DFT results

According to PET-OMAD-S (machine-learned potential), Zr2Ir2SnAl (P-6m2) has a c44 of 26.00 GPa, a Poisson's ratio (Voigt–Reuss–Hill average) of 0.393, a polycrystalline longitudinal sound velocity of 4.328 km/s, an aggregate shear-wave velocity V_S of 1.820 km/s and a θ_D from elastic constants of 236.4 K.
According to PET-OMat-S (machine-learned potential), NaGdSe2 (R-3m) has a c44 of 17.72 GPa, a Poisson's ratio (Voigt–Reuss–Hill average) of 0.257, a polycrystalline longitudinal sound velocity of 3.568 km/s, an aggregate shear-wave velocity V_S of 2.041 km/s and a θ_D from elastic constants of 226.2 K.
At the EAM (force field) level, ZrPt2Cu (I4/mmm) (remark: doubtful: it relaxed to a cell whose proportions differ from the given one's by over 8%) shows a c44 of 43.55 GPa and a Poisson's ratio (Voigt–Reuss–Hill average) of 0.410.
According to EAM (force field), TaCo3 (P63/mmc) has a c44 of 71.20 GPa, a Poisson's ratio (Voigt–Reuss–Hill average) of 0.346, a polycrystalline longitudinal sound velocity of 5.248 km/s, an aggregate shear-wave velocity V_S of 2.544 km/s and a θ_D from elastic constants of 369.4 K.
At the PET-OMat-S (machine-learned potential) level, Rh2Cu3 (R-3m) shows a c44 of 66.18 GPa, a Poisson's ratio (Voigt–Reuss–Hill average) of 0.303, a polycrystalline longitudinal sound velocity of 5.274 km/s, an aggregate shear-wave velocity V_S of 2.805 km/s and a θ_D from elastic constants of 397.5 K.
According to SevenNet-0 (machine-learned potential), SmMn2Ga2 (I4/mmm) (remark: not the ground state) has a c44 of 31.59 GPa and a Poisson's ratio (Voigt–Reuss–Hill average) of 0.396.
According to SevenNet-l3i5 (machine-learned potential), HfMn2P2 (I4/mmm) (remark: doubtful: it relaxed to a cell whose proportions differ from the given one's by over 8%) has a c44 of 37.30 GPa, a Poisson's ratio (Voigt–Reuss–Hill average) of 0.405, a polycrystalline longitudinal sound velocity of 5.729 km/s, an aggregate shear-wave velocity V_S of 2.294 km/s and a θ_D from elastic constants of 324.8 K.
According to PET-OMAD-S (machine-learned potential), Sr2Ca2Sb2S (I4/mmm) has a c44 of 18.89 GPa, a Poisson's ratio (Voigt–Reuss–Hill average) of 0.234, a polycrystalline longitudinal sound velocity of 4.320 km/s, an aggregate shear-wave velocity V_S of 2.545 km/s and a θ_D from elastic constants of 264.8 K.
At the PET-OMat-S (machine-learned potential) level, FeCo4Ga3 (P4/mmm) shows a c44 of 105.8 GPa, a Poisson's ratio (Voigt–Reuss–Hill average) of 0.322, a polycrystalline longitudinal sound velocity of 5.516 km/s, an aggregate shear-wave velocity V_S of 2.825 km/s and a θ_D from elastic constants of 412.8 K.
At the MACE-MPA-0 (machine-learned potential) level, Pd5Sn2 (P4/mmm) shows a c44 of 61.13 GPa, a Poisson's ratio (Voigt–Reuss–Hill average) of 0.351, a polycrystalline longitudinal sound velocity of 4.165 km/s, an aggregate shear-wave velocity V_S of 1.996 km/s and a θ_D from elastic constants of 255.5 K.
According to PBEsol, TiCo5 (F-43m) (remark: doubtful) has a c44 of 111.5 GPa, a largest atomic spin magnetic moment of 1.677 Bohr magnetons, a Poisson's ratio (Voigt–Reuss–Hill average) of 0.298, a polycrystalline longitudinal sound velocity of 6.399 km/s, an aggregate shear-wave velocity V_S of 3.435 km/s and a θ_D from elastic constants of 507.6 K.
According to PET-OMat-S (machine-learned potential), Au3CuIn2 (P3m1) has a c44 of 36.10 GPa and a Poisson's ratio (Voigt–Reuss–Hill average) of 0.432.
According to SOGGA, InAl5As4Sb2 (P3m1) has a c44 of 23.31 GPa, a Poisson's ratio (Voigt–Reuss–Hill average) of 0.306, a Vickers hardness (empirical model) of 4.165 GPa, a polycrystalline longitudinal sound velocity of 4.789 km/s, an aggregate shear-wave velocity V_S of 2.532 km/s and a θ_D from elastic constants of 286.3 K.
At the SevenNet-l3i5 (machine-learned potential) level, GdCuO2 (R-3m) shows a c44 of 12.59 GPa and a Poisson's ratio (Voigt–Reuss–Hill average) of 0.378.
According to PET-OMat-S+D3(BJ) (machine-learned potential), ordered Zn0.4Hg0.6Te (I-4m2) (lattice fixed to that of Cd2Hg3Te5) has a c44 of 22.28 GPa, a Poisson's ratio (Voigt–Reuss–Hill average) of 0.252, a polycrystalline longitudinal sound velocity of 2.704 km/s, an aggregate shear-wave velocity V_S of 1.557 km/s and a θ_D from elastic constants of 157.4 K.
According to PET-OMat-S (machine-learned potential), Zr3WSe6 (R-3) has a c44 of 69.41 GPa, a Poisson's ratio (Voigt–Reuss–Hill average) of 0.258, a polycrystalline longitudinal sound velocity of 4.364 km/s, an aggregate shear-wave velocity V_S of 2.494 km/s and a θ_D from elastic constants of 293.0 K.
According to SevenNet-l3i5 (machine-learned potential), BaCu2Al (R-3m) has a c44 of 9.09 GPa and a Poisson's ratio (Voigt–Reuss–Hill average) of 0.337.
According to PET-OMat-S (machine-learned potential), VRhPtPd (P4mm) has a c44 of 91.50 GPa, a highest phonon frequency at q = 0 for the cell used in the calculation of 266.1 1/cm, a Poisson's ratio (Voigt–Reuss–Hill average) of 0.326, a polycrystalline longitudinal sound velocity of 4.850 km/s, an aggregate shear-wave velocity V_S of 2.463 km/s and a θ_D from elastic constants of 336.9 K.
According to PET-MAD-S 1.6 (machine-learned potential), Cs2AgAuTe2 (P-6m2) has a c44 of 12.45 GPa, a Poisson's ratio (Voigt–Reuss–Hill average) of 0.268, a polycrystalline longitudinal sound velocity of 2.677 km/s, an aggregate shear-wave velocity V_S of 1.507 km/s and a θ_D from elastic constants of 149.6 K.
According to SevenNet-l3i5 (machine-learned potential), ordered W0.5Mo0.5Co (P4/mmm) has a c44 of 136.5 GPa, a Poisson's ratio (Voigt–Reuss–Hill average) of 0.384, a polycrystalline longitudinal sound velocity of 5.495 km/s, an aggregate shear-wave velocity V_S of 2.382 km/s and a θ_D from elastic constants of 340.0 K.
According to SevenNet-l3i5 (machine-learned potential), Sc2V3Fe (P63/mmc) (lattice fixed to that of Sc2Mn3Fe) has a c44 of 8.48 GPa, a Poisson's ratio (Voigt–Reuss–Hill average) of 0.474, a polycrystalline longitudinal sound velocity of 5.601 km/s, an aggregate shear-wave velocity V_S of 1.235 km/s and a θ_D from elastic constants of 174.1 K.
According to PET-MAD-S 1.6 (machine-learned potential), ZrPd2Ga (P63/mmc) has a c44 of 41.41 GPa, a Poisson's ratio (Voigt–Reuss–Hill average) of 0.347, a polycrystalline longitudinal sound velocity of 4.893 km/s, an aggregate shear-wave velocity V_S of 2.365 km/s and a θ_D from elastic constants of 307.8 K.
At the PET-MAD-S 1.6 (machine-learned potential) level, BaGaGeF (P4/nmm) shows a c44 of 16.21 GPa, a Poisson's ratio (Voigt–Reuss–Hill average) of 0.315, a polycrystalline longitudinal sound velocity of 3.532 km/s, an aggregate shear-wave velocity V_S of 1.835 km/s and a θ_D from elastic constants of 217.4 K.
According to PET-OMat-S (machine-learned potential), LaCoGe6 (P4/mmm) (remark: doubtful: the cell is unstable against strain in DFT) has a c44 of 2.96 GPa and a Poisson's ratio (Voigt–Reuss–Hill average) of 0.449.
At the PET-OMat-S (machine-learned potential) level, FeCo4In5 (P4/mmm) shows a c44 of 67.86 GPa, a Poisson's ratio (Voigt–Reuss–Hill average) of 0.336, a polycrystalline longitudinal sound velocity of 4.065 km/s, an aggregate shear-wave velocity V_S of 2.021 km/s and a θ_D from elastic constants of 271.1 K.
According to SevenNet-l3i5 (machine-learned potential), PtNi2Cd4 (R-3m) has a c44 of 25.51 GPa, a Poisson's ratio (Voigt–Reuss–Hill average) of 0.396, a polycrystalline longitudinal sound velocity of 3.396 km/s, an aggregate shear-wave velocity V_S of 1.410 km/s and a θ_D from elastic constants of 176.5 K.
At the MACE-MPA-0 (machine-learned potential) level, Sc2Cu9Ga (P4/mmm) shows a c44 of 52.65 GPa, a Poisson's ratio (Voigt–Reuss–Hill average) of 0.371, a polycrystalline longitudinal sound velocity of 4.599 km/s, an aggregate shear-wave velocity V_S of 2.083 km/s and a θ_D from elastic constants of 290.8 K.
At the PET-OMAD-S (machine-learned potential) level, Be2SnPbBi4 (I-4) shows a c44 of 24.26 GPa, a Poisson's ratio (Voigt–Reuss–Hill average) of 0.313, a polycrystalline longitudinal sound velocity of 2.879 km/s, an aggregate shear-wave velocity V_S of 1.502 km/s and a θ_D from elastic constants of 159.7 K.
At the PET-OMat-S+D3(BJ) (machine-learned potential) level, In3GaTe2Se2 (R3m) shows a c44 of 9.63 GPa and a Poisson's ratio (Voigt–Reuss–Hill average) of 0.280.
According to SevenNet-l3i5 (machine-learned potential), TiNiCo2 (P4/mmm) (lattice fixed to that of TiRhCo2) has a c44 of 49.46 GPa, a Poisson's ratio (Voigt–Reuss–Hill average) of 0.344, a polycrystalline longitudinal sound velocity of 5.119 km/s, an aggregate shear-wave velocity V_S of 2.497 km/s and a θ_D from elastic constants of 356.4 K.
According to SevenNet-l3i5+D3(BJ) (machine-learned potential), LiO2I (P42/ncm) has a c44 of 18.91 GPa and a Poisson's ratio (Voigt–Reuss–Hill average) of 0.331.
At the MACE-MPA-0 (machine-learned potential) level, Nb4VC4 (I4/m) shows a c44 of 111.6 GPa, a Poisson's ratio (Voigt–Reuss–Hill average) of 0.255, a polycrystalline longitudinal sound velocity of 7.482 km/s, an aggregate shear-wave velocity V_S of 4.289 km/s and a θ_D from elastic constants of 619.1 K.